With PBEsol ΔSCF on r²SCAN+rVV10 geometries, we obtain for a C atom (in C12H31MoN4; bonded to 3 H and C; one of 6 alike) of reacted Mo(NtBu)2(NMe2)2 (turned into C12H31MoN4 (with H from the slab, on O)) on SiO2 (amorphous, 4.1 surface OH per nm²) (surface coverage 0.34 nm⁻²) (remark: not checked against measurements; one small patch, and a learned potential made the glass; the surface is metastable, as it has a lower form; other products may be lower) a core-level C 1s binding-energy shift (relative to C bonded to 3 H and C in gaseous Mo(NtBu)2(NMe2)2) of -0.06 eV.
Calculations on the V_O-Mg_Zn complex in ZnGaInO4 (P2/m, #10) (cation-ordered cell, O site with 3 In + 1 Zn neighbours and average bond length 2.12 Å, M = 0 μB at charge +2, M = 1 μB at charge +1) with r2SCAN (remark: one charge is never the lowest (negative U); the pair isn't bound at some charges; this method missed its lab check) yield a (2+/+) double donor level above the valence band of 1.62 eV and a (2+/+) double donor level below the conduction band of 0.17 eV.
With r2SCAN, we obtain for an O atom (bonded to 1 In and 2 Ga; 2.76 Å from the defect) at interstitial H (charge -1; as a hydroxyl; nearest metals Ga at 2.5 Å, Ga at 2.5 Å, In at 2.5 Å, In at 2.6 Å and In at 2.7 Å) in amorphous indium-gallium oxide (3:1 In:Ga) (remark: not checked against measurements; a learned potential made the glass; metals trap two of the electrons, and in HSE06 such forms are almost never as stable as charge +1; without the cell's charged background, about 0.2 eV higher per unit of positive charge; with the core hole its sign may differ) an O 1s XPS binding energy shift (initial-state approximation) referenced to the mean of all O sites in the defect-free film of 0.24 eV and an initial-state O 1s core-level shift (CLS) from the same atom's binding energy in the pristine structure of 0.13 eV.
Calculations on the P_C-O_C complex in 4H-SiC (4H polytype, charge +1, on the C site with 4 Si at 1.89 Å, atom: O with 2 Si at 1.68 to 1.69 Å, part of the defect) with r²SCAN ΔSCF (remark: such values missed their lab check) yield an O 1s core-level shift with respect to O_C in the +2 charge state of -2.28 eV, an initial-state component of the O 1s XPS chemical shift, referenced to oxygen substituting for carbon in the +2 charge state of -2.80 eV and an O 1s XPS shift due to final-state effects (referenced to oxygen substituting for carbon in the +2 charge state) of 0.52 eV.
Calculations on tris(cyclopentadienyl)lanthanum adsorbed on clean W(110) surface (1.13 nm² supercell, gas pressure 10 Pa) with transition-state theory on rev-vdW-DF2//r²SCAN+rVV10 (remark: this method missed its lab check on desorption; crowded by its periodic images; the adsorbed molecule has a nearly broken bond) yield a log10(equilibrium coverage) of the molecularly adsorbed species at 250 °C, as a fraction of sites and with reactions neglected of 0.0.
With PBEsol, we obtain for perovskite LaAlO3 ((001) film at +1% biaxial strain, space group Imma, pseudocubic axes a ≤ b) (remark: not checked against measurements) an a of 3.817 Å, a lattice parameter b of 3.817 Å, a c lattice parameter of 3.745 Å, a formula unit volume Vfu of 54.57 Å^3 and an average bond angle at anions shared by neighboring octahedra of 167.5 °.
With ωB97X-D3(BJ), we obtain for gaseous Ir(OAc)2⁻ (singlet, anion of: bis(acetato)iridium) a Hirshfeld atomic charge of Ir of -0.20 e and a Hirshfeld charge on each acetato ligand of -0.40 e.
Calculations on S hopping between interstitial positions in Mo (Im-3m, #229) (in 1 bar H2S + 1 bar H2, dilute limit assumed, compound phases excluded) with PBEsol + harmonic transition-state theory on rescaled r²SCAN geometries and vibrations (remark: not checked against measurements; the barrier differs much at the rougher settings that chose the path) yield a log10 P (permeability in atoms/m/s, T = 100 °C) of -36.4, a log10 P (permeability in atoms/m/s, T = 400 °C) of -11.8 and a log10 P (permeability in atoms/m/s, T = 800 °C) of -0.2.
With r²SCAN+rVV10, we obtain for a free-standing (001) film of 2 cation layers cut from tetragonal (P42/nmc) ZrO2 (indexed on a 3.6 × 3.6 × 5.2 Å cell, bare) (remark: not checked against measurements) an average bond distance in metal layer 1 counting inward from the surface (mean of top and bottom) of 2.027 Å.
With B3LYP-D4/C-PCM, we obtain for the first transition state in the aqueous cleavage of the Si-H bond of Si-H on the dimer of a nine-atom cage cut from Si(100) and capped with H (a cluster model of silicon) by water (3 further explicit waters, in pure water, associative path; at this point: Si-O forms and 2 H transfers) a Si–H_LG distance (LG: leaving group) of 1.496 Å, an unsigned wavenumber of the imaginary mode of 410 1/cm, a silicon–oxygen separation along the forming bond of 1.934 Å and an angle θ between the incipient bond and the bond to the leaving group (LG) of 88 °.
With LDA, we obtain for rutile TiO2 ((110) film at -0.5% biaxial strain, space group Cmmm, the ideal rutile cell's axes a ≤ b, single domain at 0 K and fixed strain) (remark: the same calculation in r2SCAN+rVV10 missed its lab check; undoped rutile TiO2 comes out much too soft) an avg. static dielectric constant κ of 203, a static dielectric constant εs normal to the film plane of 233, a total (electronic + ionic) dielectric constant along a of 178, a static dielectric constant along b of 178 and an εc(0) of 253.
Calculations on Ag_C in TaC (Fm-3m, #225) (rich limits from the elemental reference phases or the onset of spontaneous vacancy formation, neglecting secondary compound phases) with PBEsol on r²SCAN geometries (remark: not checked against measurements) yield a heat of solution of bulk silver at the Ta-rich limit of 5.31 eV and a heat of solution of bulk silver at the C-rich limit of 5.74 eV.
Calculations on MeCHO adsorbed on Si0.5Ge0.5(100)-(2×1), with one H on each dimer atom (coverage 0.82 per nm², reacted: C2H5O (with H from the surface, on Si)) with ωB97M-V//r²SCAN+rVV10 (remark: not checked against measurements; one random arrangement of the alloy; other products may be lower) yield an adsorption energy with surface reaction, referenced to the gas-phase molecule (exothermic negative) of -1.87 eV.
With r²SCAN-D4/SMD//B3LYP-D4 with 12 explicit outer waters, we obtain for the binding of Cl⁻ to [TiCl5(H2O)]⁻ in water to give [TiCl6]²⁻ and H2O (remark: the same calculation in ωB97M-V/SMD missed its lab check; the method's mean absolute error on like measurements is 1.9 log units) a binding constant expressed as log10 K at 25 °C of -6.3.
With harmonic transition-state theory on RPBE//rev-vdW-DF2, we obtain for the reaction SiH3N(CH3)2* → N(CH3)2* + SiH3* on Si-terminated tetragonal MoSi2(112) precovered with 12.1 O per nm² (1.24 nm² cell) (remark: the surface itself rearranges; the layer has a lower arrangement that the search missed; may include a further rebuilding of the surface; may be too fast, as any rise to the separated fragments isn't counted) a log₁₀ of the forward rate constant kf (s⁻¹) at 200 °C of -1.8, a log₁₀ of the forward rate constant kf (s⁻¹) at 300 °C of 0.7 and a log₁₀ of the forward rate constant kf (s⁻¹) at 400 °C of 2.5.
Calculations on the aqueous complexation reaction [In(H2O)6]³⁺ + C4H4NO2⁻ = [In(C4H4NO2)(H2O)5]²⁺ + H2O (ligand, in any protonation state: succinimidate) with r²SCAN-D4/SMD//B3LYP-D4 with no outer waters (remark: the same calculation in ωB97M-V/SMD missed its lab check; the method's mean absolute error on like measurements is 8.8 log units) yield a binding constant expressed as log10 K at 25 °C of 16.5.
With r²SCAN+rVV10, we obtain for an Al atom (bonded to 3 Cl, and to 2 N and Al of the surface) of intact adsorbed AlCl3 on bare AlN(10-10) (coverage 1.08 per nm²) (remark: at best metastable, as a reacted form is lower) a shortest Al–Cl bond of 2.21 Å, a largest bond length d(Al–Cl) of 2.41 Å, a shortest Al–N bond length to the surface of 1.98 Å, a longest Al–N bond length to the surface of 1.99 Å, a bond distance r(Al–Al) to the surface of 2.44 Å and a height above the topmost non-hydrogen atom of the adsorbate-free surface of 1.3 Å.
Calculations on a surface Si atom (bonded to 4 Ni and Si, and to O of the adsorbate; level with the adsorbate-free surface's top heavy atom) beside intact adsorbed EtCOOH on clean (010)-oriented NiSi surface (Pnma convention, b shorter than a and c) (surface coverage 0.89 nm⁻²) with r²SCAN on r²SCAN+rVV10 geometries (remark: the thin slab distorts; the surface is metastable, as it has a lower form; at best metastable, as a reacted form is lower; a bond of the surface opens) yield a Bader charge on Si in the ground state of 1.18 e and a q_Bader(Si) with the core hole (hole charge included) of 0.47 e.
With rev-vdW-DF2, we obtain for SiO on Al-terminated Al3Ta(110) (remark: this method missed its lab check on binding energies) a harmonic-oscillator adsorption free energy at 10 Pa, 200 °C of -0.98 eV, a harmonic-oscillator adsorption free energy at 10 Pa, 300 °C of -0.74 eV and a harmonic-oscillator adsorption free energy at 10 Pa, 400 °C of -0.49 eV.
With PBEsol, we obtain for layered hexagonal ZnO doped with 50 cat% Mg, held flat (epitaxial constraint: wurtzite-phase (0001), biaxial strain +3%, single quasirandom configuration, Zn24Mg24O48) (remark: the same calculation in HSE06 missed its lab check) a computed E_gap (counting any defect levels) of 1.9 eV.
Calculations on a Ga atom (bonded to 4 O; 2.91 Å from the defect) at interstitial H (charge +1; as a hydroxyl; nearest metals Ga at 2.4 Å, In at 2.7 Å, In at 2.8 Å, Ga at 2.9 Å and Zn at 3.0 Å) in amorphous multicomponent oxide with In, Ga and Zn cations in a mole ratio of 2:1:1 with r2SCAN (remark: not checked against measurements; a learned potential made the glass; without the cell's charged background, about 0.2 eV higher per unit of positive charge; with the core hole its sign may differ) yield a Ga 1s XPS binding energy shift (initial-state approximation) referenced to the mean of all Ga sites in the defect-free film of 0.29 eV and an initial-state Ga 1s core-level shift (CLS) from the same atom's binding energy in the pristine structure of 0.10 eV.
Calculations on O trapped at a vacancy of Hf in HfN (Fm-3m, #225) with r²SCAN+rVV10 on rescaled r²SCAN geometries (remark: not checked against measurements; a site further from the vacancy may bind it more) yield a log₁₀(N_vac/N_host) for a trapped O fraction of 0.5 at T = 100 °C of -2.3, a log₁₀(N_vac/N_host) for a trapped O fraction of 0.5 at T = 400 °C of -1.8 and a log₁₀(N_vac/N_host) for a trapped O fraction of 0.5 at T = 800 °C of -1.5.
Calculations on a free-standing 0.95 nm diameter [110] nanowire of TaAs (I41md, #109) (longitudinal transport at 300 K, one 20-atom Ta10As10 unit per period) with PBEsol on rescaled r²SCAN geometries (remark: not checked against measurements; partly reconstructed from the ideal cut; gapped, so only thermal carriers conduct and the value is very unsure) yield a ballistic Landauer conductance of 1.12 G₀, an area-normalized ballistic conductance of 0.123 ×10¹⁵ S/m², a bulk-normalized ballistic conductance per area of 2.81 and an electrical conductivity normalized to the bulk value for the same constant relaxation time of 0.912.
Calculations on wurtzite Al0.67Sc0.33N doped with 8.33% B on the cation sites (zero stress, one Al28Sc16B4N48 SQS supercell, coherent switching path through the planar layered-hexagonal structure) with r²SCAN+rVV10 yield a switched charge density along c divided by two (Ps) of 99.0 μC/cm², a mean distance moved by the anions relative to the cations of 0.915 Å and an effective charge per anion over the polarisation reversal path of -3.03 e.